## Sr2Au3AgGa4 [C222, No. 21], copper at the gold position (5-fold site), site fraction 1/9
MACE-MPA-0 (machine-learned potential) results
substitution energy: 0.79 eV

## BaCaZnBi2 [Cmc21, No. 36], tin at the bismuth position (8-fold site), site fraction 1/12
HSE06 hybrid DFT results
substitution energy: 1.01 eV

## TaMoS3Se [R3m], Br substituting for Se, 1 in 4
MACE-MPA-0 (machine-learned potential) results
remark: doubtful: it includes the strain energy of another functional's geometry
substitution energy: 0.93 eV

## La2Pt4CuSi3 [C222, No. 21], ruthenium at the platinum position (site 1 of 3), site fraction 1/12
r2SCAN meta-GGA results
substitution energy: 0.33 eV

## InPO4 [I41/amd], Cd substituting for In, 1 in 6
r2SCAN meta-GGA results
substitution energy: 3.32 eV

## CdO [Fm-3m, No. 225], bismuth at the cadmium position, site fraction 1/16
optB86b-vdW results
remark: doubtful: it includes the strain energy of another functional's geometry
substitution energy: 0.17 eV

## Ti10Sn7 [P-31m], Zr substituting for Ti (14-fold site), 1 in 20
DFT (PBEsol) results
substitution energy: -0.14 eV

## ordered Cd0.375Zn0.625Te [Pmm2, No. 25], chlorine at the tellurium position (site 5 of 6), site fraction 1/16
DFT (PBEsol) results
remark: doubtful
substitution energy: 0.22 eV

## Ga4Al3P7 [Imm2, No. 44], germanium at the gallium position (site 1 of 2), site fraction 1/8
r2SCAN meta-GGA results
substitution energy: 1.87 eV

## gamma-GaSe [R3m, No. 160], ruthenium at the gallium position (site 2 of 2), site fraction 1/14
r²SCAN+D3(BJ) results
substitution energy: 2.95 eV

## MgInCl3 [Pm-3m, No. 221], selenium at the chlorine position, site fraction 1/24
DFT-LDA results
remark: doubtful: it includes the strain energy of another functional's geometry
substitution energy: 2.94 eV

## FeTi2O5 [P-1], F substituting for O (next to 2 Fe and 2 Ti), 1 in 20
HSE06 hybrid DFT results
remark: doubtful: it includes the strain energy of another functional's geometry
substitution energy: 0.00 eV

## BaMgAu2Ga [I-4m2, No. 119], silver at the gold position, site fraction 1/10
PET-OMat-S (machine-learned potential) results
substitution energy: 0.87 eV

## Rb2MnCl4 [I4/mmm, No. 139], iodine at the chlorine position (next to 1 Mn), site fraction 1/16
r²SCAN+rVV10 results
remark: doubtful: it includes the strain energy of another functional's geometry
substitution energy: 0.92 eV

## LaCu4P3 [P4/mmm, No. 123], carbon at the phosphorus position (4-fold site), site fraction 1/12
r²SCAN+D4 results
substitution energy: 3.29 eV

## Sn3Ge2Si7 [P3m1, No. 156], carbon at the silicon position (site 7 of 7), site fraction 1/21
r²SCAN+SOC results
remark: doubtful: it includes the strain energy of another functional's geometry
substitution energy: 1.10 eV